PBEsol predicts that AgW3 (space group P2/m) (+3% (010) biaxial strain, out-of-plane dimension fixed) has a density of states within about 0.2 eV of the Fermi level of 0.733 states/eV per atom.
PBEsol predicts that Cs2PbSnI6 (space group P4/m) (-1% biaxial strain in the (001) plane) has a mean electron mass of 0.13 m_e.
PBE+D3(BJ) predicts that Al2SSe3Tl2 (space group P3m1) has a mean electron mass of 0.10 m_e.
PBEsol predicts that Nb5C6 (space group P63/mcm) has an energy of formation of -0.13 eV/atom.
PBE predicts that Hf2WPtSi4 (space group Pm) has a density of 10.76 g/cm³, a mean distance to the nearest neighbour of 2.518 Å, a lattice constant a of 5.201 Å, a lattice constant b of 3.701 Å, a lattice constant c of 6.923 Å and a β of the conventional cell of 100.8 °.
r2SCAN gives Mo5N8W3 (space group P-6m2) (uniaxial [0001] strain of +0.75%) a calculated band gap of 0.00 eV.
PBE+D3(BJ) predicts that AsCl8Ta (space group P2) has a lowest optical phonon at the zone centre (negative if imaginary) of -32.68 cm⁻¹.
SevenNet-0 (machine-learned potential) predicts that CoGeNiSi (space group Pmn21) (uniaxial [010] strain of -1.2%) has a volume of 12.6 Å³/atom.
SCAN gives Ba2HfPbO6 (space group P4/mmm) a mean electron mass of 0.20 m_e.
r2SCAN predicts that a 2D sheet of MgO2Sn (remark: doubtful) has an ionization energy of 5.80 eV.
optB86b-vdW gives rock-salt SnAs (space group Fm-3m) a density of states within about 0.2 eV of the Fermi level of 0.345 states/eV per atom and a mean Fermi velocity of 13.96 10⁵ m/s.
LDA predicts that As2SeTe2 (space group R3m) (remark: doubtful: it includes the strain energy of another functional's geometry) has an energy of formation of -0.04 eV/atom.
PBE gives Ge7Ni7PdSi (space group Pm) ((001) in-plane biaxial strain of +1.6%) a density of states within about 0.4 eV of the Fermi level of 0.341 states/eV per atom, an energy relative to the unstrained cell of 4.505 meV/atom and a mean in-plane stress, positive in tension of 3.085 GPa.
r2SCAN predicts that PbHg2SeTe2 (space group Imm2) (on the lattice of PbCd2SeTe2) has a mean distance to the nearest neighbour of 2.817 Å and a mean distance from the Hg site to its 4 nearest neighbours of 2.810 Å.
Stillinger-Weber (force field) predicts that HgSe2Zn (space group P3m1) ((0001) in-plane biaxial strain of -0.8%) has an energy relative to the unstrained cell of 1.128 meV/atom and a mean in-plane stress, positive in tension of -0.903 GPa.
PET-OMat-S (machine-learned potential) predicts that a 2D sheet of PbSe (uniaxial strain ε_yy = -1%, y in-plane and ⊥ shortest lattice vector) has an energy relative to the unstrained cell of 0.468 meV/atom and a uniaxial stress, positive in tension of -0.306 N/m.